First-principles data

formula	symmetry	system	measured	functional	result
cadmium neptunium oxide CdNpO4	Cmmm	-	-	r2SCAN+U	density 8.15 g/cm³; energy above competing phases -50 meV/atom
Ba4Ge4O11	Pmc21	-	-	r²SCAN	energy of formation -2.42 eV/atom
Ba3Al2Si3	Cmcm	-	-	vdW-DF3-opt2	volume 28.1 Å³/atom
Ge2Te3	R-3	temperature: 300	-	Boltzmann equation in PET-MAD, on a structure that the potential relaxed and DFT didn't	share of the lattice thermal conductivity that is tunnelling between modes at 300 K by the Boltzmann equation in a learned potential 6.22 %; share of the heat-carrying phonons' scattering that is by four-phonon collisions at 300 K by the Boltzmann equation in a learned potential 14.8 %; free path beyond which half of the heat is carried at 300 K by the Boltzmann equation in a learned potential 17.4 nm; lattice thermal conductivity along a at 300 K by the Boltzmann equation in a learned potential 1.29 W/(m K); lattice thermal conductivity along b at 300 K by the Boltzmann equation in a learned potential 1.29 W/(m K); lattice thermal conductivity along c at 300 K by the Boltzmann equation in a learned potential 0.30 W/(m K)
NaBa8Sb7O24	I-4m2	-	-	r2SCAN+rVV10	net moment 0.00 μB/atom
Mg4FeS5	R-3m	-	-	r²SCAN	energy of formation -1.40 eV/atom
Ag2CdGeSe4	I-4	-	-	r²SCAN	volume 26.5 Å³/atom
vanadium nitride	I4/mmm	-	VN (Fm-3m): shear modulus 159 GPa (isotropic average); VN (NaCl type, Fm-3m): Young's modulus 357 GPa	r²SCAN	shear modulus 147 GPa; Young's modulus 372 GPa
MAX-phase Hf2AlC	-	-	-	r²SCAN	bulk modulus 145 GPa
calcium lutetium hafnium nitride CaLuHf2N4	P2/m	-	-	r²SCAN	energy of formation -1.93 eV/atom
thallium lead lanthanum selenide TlPb4LaSe6	I41/amd	-	-	r2SCAN+rVV10	shear modulus 23 GPa; Young's modulus 60 GPa
lanthanum metaborate	R3	-	-	r²SCAN	shear modulus 107 GPa; Young's modulus 265 GPa